{"formula": "4H-silicon carbide", "sg": "P63mc, No. 186", "case": "Fe_{i} defect, overall spin moment 1 μB when the defect charge is -1, 0 μB when it is -2", "xc": "DD-r²SCAN", "remark": "such values missed their lab check", "E(q = -1, R_eq of q = -2) − E(q = -1, R_eq of q = -1) [eV]": 0.35, "dimensionless Huang–Rhys coupling constant S for the defect relaxing in charge state -1 from its charge -2 geometry": 5.1, "effective vibrational energy ħΩ of the charge -1 state along the -1/-2 configuration coordinate [meV]": 60, "E(q = -2, R_eq of q = -1) − E(q = -2, R_eq of q = -2) [eV]": 0.33, "dimensionless Huang–Rhys coupling constant S for the defect relaxing in charge state -2 from its charge -1 geometry": 4.8, "effective vibrational energy ħΩ of the charge -2 state along the -1/-2 configuration coordinate [meV]": 59}
{"formula": "m-hafnium oxide", "case": "Ru_{i} defect, overall spin moment 2 μB when the defect charge is +2, 1 μB when it is +1", "xc": "HISS", "remark": "the spin is unsure; such values missed their lab check", "E(q = +2, R_eq of q = +1) − E(q = +2, R_eq of q = +2) [eV]": 0.94, "dimensionless Huang–Rhys coupling constant S for the defect relaxing in charge state +2 from its charge +1 geometry": 19, "effective vibrational energy ħΩ of the charge +2 state along the +2/+1 configuration coordinate [meV]": 42, "E(q = +1, R_eq of q = +2) − E(q = +1, R_eq of q = +1) [eV]": 0.93, "dimensionless Huang–Rhys coupling constant S for the defect relaxing in charge state +1 from its charge +2 geometry": 19, "effective vibrational energy ħΩ of the charge +1 state along the +2/+1 configuration coordinate [meV]": 41}
{"formula": "Si (silicon)", "case": "H_{i}–S_{Si} pair, overall spin moment 0 μB when the defect charge is +1, 1 μB when it is 0", "xc": "HSE06", "remark": "depends on the cell's size; such values missed their lab check", "E(q = +1, R_eq of q = 0) − E(q = +1, R_eq of q = +1) [eV]": 0.03, "dimensionless Huang–Rhys coupling constant S for the defect relaxing in charge state +1 from its charge 0 geometry": 1.0, "effective vibrational energy ħΩ of the charge +1 state along the +1/0 configuration coordinate [meV]": 29, "E(q = 0, R_eq of q = +1) − E(q = 0, R_eq of q = 0) [eV]": 0.02, "dimensionless Huang–Rhys coupling constant S for the defect relaxing in charge state 0 from its charge +1 geometry": 0.91, "effective vibrational energy ħΩ of the charge 0 state along the +1/0 configuration coordinate [meV]": 27}
{"formula": "beta-silicon nitride", "case": "P_{N} defect, nitrogen site having 3 silicon neighbours, mean distance 1.74 Å, excess of spin-up over spin-down worth 0 μB at charge 0 and 1 μB at charge -1", "xc": "HSE06", "remark": "one charge is never the lowest (negative U); from an extrapolated curve; such values missed their lab check", "E(q = -1, R_eq of q = 0) − E(q = -1, R_eq of q = -1) [eV]": 1.54, "dimensionless Huang–Rhys coupling constant S for the defect relaxing in charge state -1 from its charge 0 geometry": 28}
{"formula": "bixbyite indium oxide", "sg": "Ia-3, No. 206", "case": "Ni_{In} defect, indium site having 6 oxygen neighbours, mean distance 2.18 Å, excess of spin-up over spin-down worth 1 μB at charge 0 and 2 μB at charge -1", "xc": "HSE06", "remark": "such values missed their lab check", "E(q = 0, R_eq of q = -1) − E(q = 0, R_eq of q = 0) [eV]": 0.96, "dimensionless Huang–Rhys coupling constant S for the defect relaxing in charge state 0 from its charge -1 geometry": 22, "effective vibrational energy ħΩ of the charge 0 state along the 0/-1 configuration coordinate [meV]": 40, "E(q = -1, R_eq of q = 0) − E(q = -1, R_eq of q = -1) [eV]": 1.18, "dimensionless Huang–Rhys coupling constant S for the defect relaxing in charge state -1 from its charge 0 geometry": 30, "effective vibrational energy ħΩ of the charge -1 state along the 0/-1 configuration coordinate [meV]": 36}
{"formula": "alpha-quartz silica", "case": "Au_{i} defect, spin-polarized, total moment 1 μB at charge state 0 and 0 μB at charge state -1, not the lowest-energy structure but a metastable one at charge state 0", "xc": "HSE06", "remark": "one charge is never the lowest (negative U); such values missed their lab check", "E(q = 0, R_eq of q = -1) − E(q = 0, R_eq of q = 0) [eV]": 0.95, "dimensionless Huang–Rhys coupling constant S for the defect relaxing in charge state 0 from its charge -1 geometry": 28, "effective vibrational energy ħΩ of the charge 0 state along the 0/-1 configuration coordinate [meV]": 25, "E(q = -1, R_eq of q = 0) − E(q = -1, R_eq of q = -1) [eV]": 1.02, "dimensionless Huang–Rhys coupling constant S for the defect relaxing in charge state -1 from its charge 0 geometry": 30, "effective vibrational energy ħΩ of the charge -1 state along the 0/-1 configuration coordinate [meV]": 25}
{"formula": "wurtzite GaN", "sg": "P63mc", "case": "interstitial W, net spin 2 μB at charge +2 and 1 μB at charge +1, in a metastable form at charge +1", "xc": "r2SCAN", "remark": "from an extrapolated curve; such values missed their lab check", "E(q = +1, R_eq of q = +2) − E(q = +1, R_eq of q = +1) [eV]": 0.49, "dimensionless Huang–Rhys coupling constant S for the defect relaxing in charge state +1 from its charge +2 geometry": 16}
{"formula": "beta-gallium oxide", "case": "N_{i} defect, spin-polarized, total moment 1 μB at charge state 0 and 0 μB at charge state -1, not the lowest-energy structure but a metastable one at charge state 0", "xc": "HISS", "remark": "such values missed their lab check", "E(q = 0, R_eq of q = -1) − E(q = 0, R_eq of q = 0) [eV]": 1.60, "dimensionless Huang–Rhys coupling constant S for the defect relaxing in charge state 0 from its charge -1 geometry": 40, "effective vibrational energy ħΩ of the charge 0 state along the 0/-1 configuration coordinate [meV]": 36, "E(q = -1, R_eq of q = 0) − E(q = -1, R_eq of q = -1) [eV]": 1.90, "dimensionless Huang–Rhys coupling constant S for the defect relaxing in charge state -1 from its charge 0 geometry": 39, "effective vibrational energy ħΩ of the charge -1 state along the 0/-1 configuration coordinate [meV]": 45}
{"formula": "GaAs (gallium arsenide)", "case": "V_{Ga} defect, overall spin moment 1 μB when the defect charge is -2, 0 μB when it is -3", "xc": "DD-r²SCAN", "remark": "from an extrapolated curve; such values missed their lab check", "E(q = -2, R_eq of q = -3) − E(q = -2, R_eq of q = -2) [eV]": 0.15, "dimensionless Huang–Rhys coupling constant S for the defect relaxing in charge state -2 from its charge -3 geometry": 12}
{"formula": "zinc-blende SiGe", "case": "V_{Si}–V_{Si} pair, ordered alloy, total magnetic moment 1 μB for q = +1 and 0 μB for q = 0", "xc": "r2SCAN", "remark": "the same atoms are lower as another defect; it has rearranged away from the named sites; the spin is unsure; may be a broken-symmetry spin state; one charge would lose its carrier to a band; such values missed their lab check", "E(q = +1, R_eq of q = 0) − E(q = +1, R_eq of q = +1) [eV]": 0.04, "dimensionless Huang–Rhys coupling constant S for the defect relaxing in charge state +1 from its charge 0 geometry": 3.5, "effective vibrational energy ħΩ of the charge +1 state along the +1/0 configuration coordinate [meV]": 12, "E(q = 0, R_eq of q = +1) − E(q = 0, R_eq of q = 0) [eV]": 0.05, "dimensionless Huang–Rhys coupling constant S for the defect relaxing in charge state 0 from its charge +1 geometry": 3.7, "effective vibrational energy ħΩ of the charge 0 state along the +1/0 configuration coordinate [meV]": 12}
{"formula": "C (carbon)", "sg": "Fd-3m, No. 227", "case": "Hg_{C} defect, overall spin moment 1 μB when the defect charge is -1, 0 μB when it is -2", "xc": "DD-r²SCAN", "remark": "such values missed their lab check", "E(q = -1, R_eq of q = -2) − E(q = -1, R_eq of q = -1) [eV]": 0.12, "dimensionless Huang–Rhys coupling constant S for the defect relaxing in charge state -1 from its charge -2 geometry": 3.3, "effective vibrational energy ħΩ of the charge -1 state along the -1/-2 configuration coordinate [meV]": 37, "E(q = -2, R_eq of q = -1) − E(q = -2, R_eq of q = -2) [eV]": 0.12, "dimensionless Huang–Rhys coupling constant S for the defect relaxing in charge state -2 from its charge -1 geometry": 3.2, "effective vibrational energy ħΩ of the charge -2 state along the -1/-2 configuration coordinate [meV]": 37}